Computed values

1. ordered Ta0.5Nb0.5N [Imm2, orthorhombic]: LDA (remark: doubtful) directionally averaged hole effective mass (harmonic mean) 0.797 m₀
2. Ge5SiP6 [Cm], -1.2% uniaxial strain along [100]: LDA (remark: doubtful: the gap is so narrow that the bands may be inverted) directionally averaged hole effective mass (harmonic mean) 0.224 m₀
3. InGaAl4As6 [C222], -1.2% biaxial strain in the (001) plane: PBEsol directionally averaged hole effective mass (harmonic mean) 0.183 m₀, energy relative to the unstrained structure 2.340 meV per atom, mean in-plane normal stress in the tension-positive convention -1.287 GPa
4. ordered Al0.5In0.5N [P4/mmm, tetragonal], lattice fixed to that of ScInN2: PBEsol directionally averaged hole effective mass (harmonic mean) 0.422 m₀
5. BaSr2Ti3O9 [P4/mmm, tetragonal]: LAK (remark: doubtful) directionally averaged hole effective mass (harmonic mean) 1.216 m₀
6. In2GaAlO6 [P-6m2, hexagonal]: PBE+D3(BJ)-ATM directionally averaged hole effective mass (harmonic mean) 1.918 m₀, Voigt–Reuss–Hill shear modulus 81.04 GPa, Young's modulus (Voigt–Reuss–Hill average) 211.8 GPa, elastic modulus C11 277.1 GPa, elastic modulus C12 144.8 GPa
7. Pb2BiTaO6 [Amm2], -2.25% biaxial strain in the (001) plane, other dimensions held: PBE (remark: doubtful) directionally averaged hole effective mass (harmonic mean) 0.581 m₀
8. SnSi6C7 [R3m, rhombohedral], (11-20) plane strained biaxially by +1%: PBE directionally averaged hole effective mass (harmonic mean) 0.605 m₀, energy relative to the unstrained structure 3.306 meV per atom, mean in-plane normal stress in the tension-positive convention 4.710 GPa
9. Ca2ScVO6 [I4/m, tetragonal], (001) plane strained biaxially by -1%: LDA (remark: doubtful) directionally averaged hole effective mass (harmonic mean) 0.663 m₀
10. InGaScAlS6 [R3, rhombohedral]: PBEsol (remark: doubtful) directionally averaged hole effective mass (harmonic mean) 0.915 m₀
11. Ga4AlIn3As8 [R3m, rhombohedral]: SCAN directionally averaged hole effective mass (harmonic mean) 0.109 m₀
12. Lu2ZrN2S2 [P-6m2], on the lattice of Y2ZrN2S2: vdW-DF-cx directionally averaged hole effective mass (harmonic mean) 0.234 m₀
13. Sn3SSe5 [P3m1, trigonal]: PBE+D3(BJ) directionally averaged hole effective mass (harmonic mean) 0.617 m₀
14. ScPb2NbO6 [Pmm2]: PBEsol (remark: doubtful) directionally averaged hole effective mass (harmonic mean) 0.590 m₀
15. Mg2Cd2Te3Se [C2, monoclinic]: PW91 directionally averaged hole effective mass (harmonic mean) 0.304 m₀
16. Sn2Ge2SeTe3 [Cm, monoclinic], under uniaxial strain of +1.5% in the [001] direction: PBE (remark: doubtful: the gap is so narrow that the bands may be inverted) directionally averaged hole effective mass (harmonic mean) 0.365 m₀